Zn2SnTe3Se [Cm] by HSE06 hybrid DFT => calculated band gap 0.63 eV
In2GaAlP4 [R3m], on the lattice of In2GaAlAs4 by GW (G₀W₀@r2SCAN) => calculated band gap 1.32 eV [expt.: unstrained Al0.25Ga0.25In0.5P (alloy, F-43m): band gap 2.25 eV (disordered alloy, at direct-indirect crossover composition)]
GeS2 [Fdd2], -1.6% uniaxial strain along [010] by HSE06 hybrid DFT => calculated band gap 3.47 eV [expt.: unstrained GeS2 (amorphous): optical gap 3.2 eV (298 K, approximate)]
Ga3AgAs2Se2 [P-4m2, #115], +1.2% biaxial strain in the (110) plane by CAM-B3LYP => calculated band gap 3.15 eV
BiAs3S2Te4 [R3m, #160] by rVV10 => calculated band gap 0.20 eV
Au2KRbSe2 [P-3m1, #164], on the lattice of RbKAg2Se2 by LDA+U => calculated band gap 0.00 eV
Al3AgFeMn [I4/mmm, #139] by GGA-PBEsol => calculated band gap 0.00 eV
AgAuMg6 [I4/mmm, #139] by r2SCAN+rVV10 => calculated band gap 0.00 eV
FeNiPt8 [P2/m] by HSE06 hybrid DFT => calculated band gap 0.00 eV
MoHfGe [Pnma, #62], +4.5% biaxial strain in the (100) plane, other dimensions held by HISS => calculated band gap 0.00 eV
MgS [P4_2/mnm, #136], at 2 GPa by HSE06 hybrid DFT => calculated band gap 4.62 eV
Mg3SSeTe [Cm, #8] by r2SCAN meta-GGA => calculated band gap 2.62 eV
Zn5Se4Te [R3m, #160] by HISS => calculated band gap 1.82 eV
Zn3MgS2Te2 [C2, #5], +0.8% uniaxial strain along [100] by GW (G₀W₀@r2SCAN) => calculated band gap 2.98 eV
Mg3Ba [P6_3/mmc, #194] by N12-SX => calculated band gap 0.00 eV
Ta2ZnO6 [P4_2/mnm, #136] by r2SCAN meta-GGA => calculated band gap 3.45 eV [expt.: Ta2ZnO6 (Pbcn): band gap 4.36 eV]
LaCu2Ga3 [P6/mmm], +1.6% biaxial strain in the (10-10) plane, other dimensions held by HISS => calculated band gap 0.00 eV
AlHgSeBr [Cm, #8] by WC => calculated band gap 1.90 eV
In2AlGaSe4 [I-42m] by WC => calculated band gap 0.00 eV
Ta2Ge [I4/mmm] by rVV10 => calculated band gap 0.00 eV [expt.: Ta2Ge (phase not stated): band gap 0 eV (a metal, no gap)]
Ag2ScNaCl6 [R3, #146], +1.5% biaxial strain in the (0001) plane by HSE06 hybrid DFT => calculated band gap 4.45 eV
AlZnAsO [Pca2_1, #29] by evGW@r2SCAN => calculated band gap 1.80 eV
SnCuNb [P6_3/mmc, #194] by MS2 => calculated band gap 0.00 eV
CSi5 [C2/m, #12] by HSE06 hybrid DFT (remark: doubtful) => calculated band gap 0.24 eV
PdBaO3 [P6_3mc, #186], -1.2% uniaxial strain along [11-20] by HSE06 hybrid DFT => calculated band gap 3.30 eV
CaMgSbI [R-3m] by HSE06+D3 => calculated band gap 2.09 eV
AuRb5O2Te [P4/mmm, #123], on the lattice of Rb5AgO2Te by LAK => calculated band gap 1.09 eV
GaInP2 [P3m1, #156], at 0.5 GPa by GGA-PBEsol => calculated band gap 0.64 eV [expt.: GaInP2 (phase not stated): band gap 1.83 eV (p-type layer in tandem cell)]
GaZnSrGe2 [I-4m2, #119] by optB86b-vdW => calculated band gap 0.00 eV
CoMo2 [I4/mcm, #140], on the lattice of Ta2Co by LAK => calculated band gap 0.00 eV
IrNaRbCsCl6 [F-43m, #216] by HSE06 hybrid DFT => calculated band gap 3.12 eV
Sn2GeS2Se4 [P3m1, #156] by HISS => calculated band gap 0.76 eV